- HfMoSi (Pnma, no. 62): SCAN+rVV10 (remark: doubtful: it includes the strain energy of another functional's geometry) E_form -0.7 eV atom⁻¹
- Fr4K2ICl5 (P-3m1): HSE E_form -1.9 eV atom⁻¹
- CuPt2 (Cmcm, no. 63): r2SCAN+SOC (remark: doubtful: it includes the strain energy of another functional's geometry) E_form -0.1 eV atom⁻¹
- GeMgTa (P4/nmm, no. 129): DFT-LDA (remark: doubtful: it includes the strain energy of another functional's geometry) E_form -0.3 eV atom⁻¹
- Ti3Se2 (I4/mmm), sheet, 1 layer: PET-OMAD-S (machine-learned potential) (remark: doubtful: it includes the strain energy of another functional's geometry) E_form -0.9 eV atom⁻¹
- ordered Mg0.2Zn0.8Se0.2Te0.3S0.5 (Pm, no. 6): SevenNet-l3i5 (machine-learned potential) E_form -0.8 eV atom⁻¹
- Zn2GeTe4 (I-42m): r2SCAN+SOC (remark: doubtful: it includes the strain energy of another functional's geometry) E_form -0.3 eV atom⁻¹
- Au5Cu4Pd (Cmmm, no. 65): r²SCAN E_form -0.1 eV atom⁻¹